Computed values

Calculations on Si on Hf's site next to interstitial H in HfO2 [Pca21] (charge -1, C1 symmetry, atom: the defect's Si, with 1 H and 3 O as neighbours) with r2SCAN yield a single-atom (Einstein) wavenumber (stiffest axis, with all other atoms held) of 682 cm-1, a single-atom (Einstein) wavenumber (middle axis, with all other atoms held) of 614 cm-1 and a single-atom (Einstein) wavenumber (softest axis, with all other atoms held) of 573 cm-1.

Calculations on an O atom (neighbours Zn at 1.90 Å (which has 5 O), In at 2.01 Å (4 O), In at 2.03 Å (5 O)) in a-InGaZnO4 (low density, 4.75 g/cc) (defect-free, quenched sample 2) with LAK ΔSCF on r2SCAN geometries (remark: not checked against measurements; a learned potential made the glass) yield a core-level O 1s binding-energy shift (relative to its element's mean in the defect-free film) of -0.66 eV.

With ωB97M-V/SMD//B3LYP-D4, we obtain for HF2⁻ attack on a Si(OH)F2-OSiH3 cluster representing SiO2 with Si–O bond rupture in aqueous medium (2 further explicit waters, etchant at 1 mol/L, associative path) (remark: this method missed its lab check) an electronic energy of the third intermediate relative to the separated reactants (adduct) of -77.7 kJ/mol, an electronic energy of the fourth transition state relative to the separated reactants (Si-O breaks) of -67.6 kJ/mol and an electronic energy of the product complex relative to the separated reactants of -83.2 kJ/mol.

With RPBE on rescaled r2SCAN geometries, we obtain for a free-standing 1.11 nm thick (0001) film of MoP [P-6m2] (7 atomic layers, both faces Mo-terminated, with 5.5 F atoms/nm² adsorbed in an ordered layer on the top face) (remark: not checked against measurements) an adsorption energy per F atom (against ½ F2, negative if bound, without zero-point energy) of -3.77 eV.

With DD-RSH-CAM, we obtain for S_N in alpha-silicon nitride (on the 6c site with 3 Si neighbours at a mean 1.73 Å) a distance from the S atom to its nearest neighbour, Si (charge -4) of 2.33 Å and a displacement of the S atom from the lattice site (charge -4) of 2.11 Å.

Calculations on one phosphorus atom incorporated substitutionally on the silicon sublattice of TiSi2 (C54 phase) 0.5 Å below the Si/Ti-terminated (131) surface (axes a < b < c) with RPBE on rescaled rev-vdW-DF2 geometries (remark: the same calculation in rev-vdW-DF2 missed its lab check on pure metals) yield a substitution energy (P taken from gaseous PH3 minus 3/2 H2, Si returned to solid Si) of -0.41 eV and a segregation energy (from the like site 4.6 Å deep, negative if this site is favored) of -0.16 eV.

Calculations on the N vacancy in hexagonal gallium nitride (charge +1, no free-carrier scattering, averaged over directions) with r2SCAN + T-matrix and Boltzmann transport (remark: this method missed its lab check on dopants that give free carriers; the defect's scattering is probably a little low; a lower structure may have been missed; this charge state may not be the stable one) yield a lattice thermal conductivity at 300 K (1e17 defects/cm³) of 239 W/(m K), a lattice thermal conductivity at 300 K (1e18 defects/cm³) of 231 W/(m K), a lattice thermal conductivity at 300 K (1e19 defects/cm³) of 185 W/(m K), a lattice thermal conductivity at 300 K (1e20 defects/cm³) of 93.5 W/(m K) and a lattice thermal conductivity at 300 K (1e21 defects/cm³) of 34.2 W/(m K).

Calculations on the first transition state in the aqueous cleavage of the Si-O bond of Si(CH3)(OH)2-OH (a cluster model of a low-k organosilicate) by HF (3 further explicit waters, etchant at 1 mol/L, associative path; at this point: Si-F forms and H transfer) with B3LYP-D4/C-PCM yield a Si-O distance (bond to the leaving group) of 1.676 Å, a magnitude of the imaginary frequency of 227 cm-1, a Si-F distance (forming bond) of 2.217 Å and an angle between the forming bond and the bond to the leaving group of 80 degrees.

With CCSD(T)//ωB97X-D3(BJ), we obtain for gaseous Y(vinyl)Cl2 (name: dichloro(vinyl)yttrium) (remark: not checked against measurements) a vertical ionization energy of 9.92 eV, an adiabatic ionization energy (the cation is rearranged) of 8.79 eV, a vertical electron affinity of 0.81 eV, an adiabatic electron affinity of 1.13 eV and an anion vertical detachment energy of 1.34 eV.

Calculations on one Ga atom on suspended single-layer 1H-WSe2 containing one W vacancy (where it lands from above, in a periodic sheet of 80 atoms) with r2SCAN+rVV10 yield a highest filled level relative to the vacuum (on the atom's side) of -5.15 eV and a lowest empty level relative to the vacuum (on the atom's side) of -4.68 eV.

With RPBE//rev-vdW-DF2, we obtain for the reaction Mo(PhEt)2* + O* → Mo(PhEt)* + cyclo[C(CH2CH3)(O)CHCHCHCHCH]* on Mo(321) (PhEt: ethylbenzene) (remark: close to its periodic image, so may depend on the cell's size; the saddle is only one stage's, and another may be higher; DFT didn't follow the whole path) an activation barrier from the separately adsorbed reactants of 2.45 eV.

Calculations on the polar Pca2₁ phase of ZrO2 with 6.25 cat.% Er and compensating vacancies on 1.56% of O sites (stress-free, one quasi-random Zr30Er2O63 cell, single domain, axis 1 the long one and 3 along the polarization as counted from fluorite) with LDA (remark: not checked against measurements) yield an elastic constant C44 of 80 GPa, an elastic constant C55 of 80 GPa and an elastic constant C66 of 115 GPa.

With HSE06 ΔSCF on r2SCAN geometries, we obtain for a Ga atom (neighbours O at 1.85, 1.87, 1.89, 2.05 and 2.06 Å; nearest metal Zn at 2.90 Å) in amorphous In-Ga-Zn oxide (In:Ga:Zn = 3:1:1) (defect-free, quenched sample 3) (remark: not checked against measurements; a learned potential made the glass) a core-level Ga 2p binding-energy shift (relative to its element's mean in the defect-free film) of 0.06 eV.

With r2SCAN+rVV10//rev-vdW-DF2, we obtain for the reaction cyclo[CCCH2CH2CCHCH2CH]* + O* → cyclo[CCCH2CH2CCCH2CH]* + OH* on Ir(111) (remark: the same calculation in rev-vdW-DF2 missed its lab check) an activation barrier from the separately adsorbed reactants of 1.53 eV.

Calculations on one carbon atom introduced into the amorphous TiSi structure (in one cell, at the most stable site, with nearby atoms Si 1.88, Ti 2.10, Ti 2.12, Ti 2.12, Ti 2.15, Ti 2.17 Å away, without zero-point energy) with PBEsol on rescaled r2SCAN geometries (remark: not checked against measurements; a learned potential made the glass) yield a solution energy at the most stable site (per atom, from diamond) of -0.94 eV.

With optB88-vdW//rev-vdW-DF2, we obtain for the reaction Ni(CH3CH(CH2)CH3)Cl* → Ni(CH3C(CH2)CH3)Cl* + H* on Al/Ni-terminated NiAl(110) (remark: the same calculation in rev-vdW-DF2 missed its lab check; the barrier may be too low, as DFT didn't follow the whole path) an activation barrier from the adsorbed reactant of 0.47 eV.

With transition-state theory on HSE06-D3(BJ)//r2SCAN+rVV10, we obtain for the reaction O-Hf(MeCp)2(OMe)* + H2O + H2O → O-Hf(MeCp)2(OH)* + MeOH + H2O (co-reactant's ligand exchange; following O-H* + Hf(MeCp)2Me(OMe) → O-Hf(MeCp)2(OMe)* + CH4; the grafted Hf is bonded to one O of the surface) on α-cristobalite SiO2(101) terminated by 4.9 non-geminal single silanol groups per nm² (1.63 nm² cell) (remark: r2SCAN+rVV10 missed its lab check on barriers; a higher saddle may lie on the way; the products lie above the transition state) a log10 of the rate constant of crossing the barrier in s⁻¹ (from the adsorbed state, 100 °C) of -0.2, a log10 of the rate constant of crossing the barrier in s⁻¹ (from the adsorbed state, 200 °C) of 2.2, a log10 of the rate constant of crossing the barrier in s⁻¹ (from the adsorbed state, 300 °C) of 3.7 and a log10 of the rate constant of crossing the barrier in s⁻¹ (from the adsorbed state, 400 °C) of 4.8.

Calculations on a twin boundary parallel to (-203) in β-phase Ga2O3 with r2SCAN (remark: may depend on the cell's size) yield a shortest Ga-Ga distance of 2.94 Å, a shortest Ga-O distance of 1.80 Å and a shortest O-O distance of 2.47 Å.

With optB88-vdW//rev-vdW-DF2, we obtain for the splitting of SiBrCH3* into CH3* and SiBr* on the Mo3Si(110) surface with silicon as the outermost layer (remark: the same calculation in rev-vdW-DF2 missed its lab check) an activation barrier from the adsorbed reactant of 1.35 eV.

Calculations on Ti-doped m-ZrO2 (P21/c), 25 cat% Ti (stress-free, one quasi-random Zr24Ti8O64 cell) with PBEsol (remark: not checked against measurements) yield a mean optical permittivity of 5.78.

Calculations on gaseous RhCp(thf) (name: (cyclopentadienyl)(tetrahydrofuran)rhodium) with r2SCAN-D4//ωB97X-D3(BJ) (remark: not checked against measurements) yield a vertical ionization energy of 5.93 eV and an adiabatic ionization energy of 5.49 eV.

Calculations on a C atom (in C2H6Si; bonded to 3 H and Si) of the adsorbed product of the step SiMe3* → SiMe2* + Me* (earlier: SiMe3(NMe2) dissociates at its bond to NMe2) on pristine ruthenium (0001) substrate (coverage 0.99 per nm²) with RPBE ΔSCF on r2SCAN+rVV10 geometries (remark: its lab check passed, but had no case like this; the product may have lower forms) yield a core-level C 1s binding energy (from the Fermi level, calibrated to one measured line) of 283.95 eV.

Calculations on hydrolysis of SiF3–OSi(OH)3 (a cluster mimicking SiO2) at the Si–O bond promoted by HF(aq) (3 further explicit waters, etchant at 1 mol/L, associative path) with LC-ωPBE-D3(BJ)/SMD//B3LYP-D4 (remark: this method missed its lab check) yield a Gibbs energy barrier at 25 °C (largest rise from the reactants or any minimum reached first, even off the path) of 54.2 kJ/mol and a log10 of the Eyring rate per bond in s⁻¹ (25 °C, 1 mol/L of etchant) of 3.3.

Calculations on an isolated Ru atom adsorbed on the basal plane of single-layer 1T-SnS2 with transition-state theory on r2SCAN+rVV10 (remark: this method missed its lab check on barriers; functionals disagree on its spin) yield a rate per path of hopping in the easiest direction (25 °C) of 2.9e-26 s⁻¹, a rate per path of hopping in the easiest direction (100 °C) of 1.5e-18 s⁻¹, a rate per path of hopping in the easiest direction (250 °C) of 1e-09 s⁻¹ and a rate per path of hopping in the easiest direction (400 °C) of 7.8e-05 s⁻¹.